DFT results

hydroxylated m-ZrO₂(-111) slab with 4.5 bridge-bonded OH per nm² of surface, surface Zr atom (bonded to 6 O, and to S of the adsorbate; 1.2 Å below the adsorbate-free surface's top heavy atom) beside reacted HexSH (split into C6H13S (on Zr) and H (on O)), θ = 0.75 nm⁻² by r2SCAN ΔSCF on r2SCAN+rVV10 geometries (remark: its lab check passed, but had no case like this; its calibration, in a metal, may not carry over; other products may be lower; less sure for a transition metal in a compound) => Zr 3d5/2 BE (vs. E_vac of the adsorbate-free surface, one-point calibration to experiment) 186.04 eV